formula; space group; functional; remark; E_f [eV per atom]
HgTiO3; Imma; DFT (PBEsol); -; -1.95
Ga3B3N4Sb2; P3m1; MACE-MPA-0 (machine-learned potential); doubtful: it includes the strain energy of another functional's geometry; 0.40
zinc-blende SnC; F-43m; DFT-LDA; doubtful: it includes the strain energy of another functional's geometry; 0.85
Ba₂SrZr₃O₉; #164; WC; doubtful: it includes the strain energy of another functional's geometry; -3.51